DFT results

[r2SCAN+rVV10] AgGaSiSe₄ [I4̄], T = 600 K: κ_L,a = 0.94 W/(m·K), lattice thermal conductivity along the b axis = 0.94 W/(m·K), lattice thermal conductivity along the c axis = 1.1 W/(m·K)
[r2SCAN+U] Rb₂Nb₆VCl₁₈ [R3̄], T = 300 K: κ_L,a = 1.2 W/(m·K), lattice thermal conductivity along the b axis = 1.2 W/(m·K), lattice thermal conductivity along the c axis = 1.3 W/(m·K)
[r²SCAN] Cu₂ZnO₄ [I4₁/amd], T = 300 K: κ_L = 24 W/(m·K), isotopically pure lattice thermal conductivity = 25 W/(m·K), lattice thermal conductivity of a polycrystal with 100 nm grains = 15 W/(m·K), lattice thermal diffusivity = 8.4 mm²/s, constant-volume heat capacity = 2.85 MJ/(m³ K), heat-capacity-weighted anharmonic phonon linewidth as a percentage of frequency = 1.2
[r²SCAN] SrSnB2S6 [R-3], at 300 K: κ_L = 1.4 W/(m·K), isotopically pure lattice thermal conductivity = 1.4 W/(m·K), lattice thermal conductivity of a polycrystal with 100 nm grains = 1.1 W/(m·K), lattice thermal diffusivity = 0.94 mm²/s, constant-volume heat capacity = 1.50 MJ/(m³ K), heat-capacity-weighted anharmonic phonon linewidth as a percentage of frequency = 3.5